DFT results

The (011̄1) surface of silver subfluoride (Ag₂F) was studied in r²SCAN, where its work function φ equals 4.61 eV.
Within r²SCAN, a (130)-oriented Mn₃As surface [No. 63] is found to have a work function φ of 4.20 eV.
Within r²SCAN, a (210)-oriented TaW surface [No. 221] is found to have a work function φ of 4.18 eV.
Within r²SCAN, the (221) surface of Hf2NbIn [Cmcm] is found to have a work function φ of 4.26 eV.